Computed values

Within DFT (PBEsol), AlGaInN3 (Cm) is found to have a formation energy of -0.68 eV per atom. ZnMoZrHf (P4mm) was studied in SCAN, where its formation energy equals -0.23 eV per atom. Within MACE-MPA-0 (machine-learned potential), Al3Sb2As (Cm) (remark: without LO-TO splitting) is found to have a highest Γ-point phonon frequency of 315 cm^-1. NiV2O6 (nickel metavanadate) (C2/m) was studied in LC-ωPBE, where its calculated band gap Eg equals 8.44 eV. Within PET-OMAD-S (machine-learned potential), AlZn2AgSe4 (I-42m) is found to have a volume of 23.2 Å^3/atom. AgFr2AsCl6 (Fm-3m) ((001)-plane biaxial strain: -1.2%) was studied in DFT (r2SCAN), where its static relative permittivity equals 15.0. Within DFT (r2SCAN), Al7Ag2 (P-31m) is found to have a volume of 16.3 Å^3/atom. ZnPInS4 (Imma) was studied in DFT (PBEsol), where its bulk modulus B equals 78 GPa. CaSrN4 (C2) was studied in HSE03, where its DOS within ~0.2 eV of EF equals 0.406 states/eV per atom. Within DFT (r2SCAN), HfBa2S4 (I4/mmm) ((001)-plane biaxial strain: -2.25%) is found to have a strain component in the direction normal to (001) of 1.234 %. VNbCoO6 (P1) was studied in DFT (r2SCAN), where its calculated band gap Eg equals 1.08 eV. Cr2Ti (Fd-3m) ((001)-plane biaxial strain: +3%) was studied in HSEsol, where its calculated band gap Eg equals 0.00 eV. Zn2Hg2STe3 (Pm) (under 2 GPa) was studied in SOGGA, where its volume equals 27.4 Å^3/atom. ZnMgS2 (R3m) ((0001)-plane biaxial strain: -1.5%) was studied in PBEsol+D3(BJ), where its volume equals 20.3 Å^3/atom. Within r²SCAN+rVV10, CrZnF6 (R-3) is found to have a formation energy of -2.72 eV per atom. Within DFT (r2SCAN), Zn2HfMg (Fm-3m) (at the lattice parameters of MgTiZn2) is found to have a calculated band gap Eg of 0.00 eV.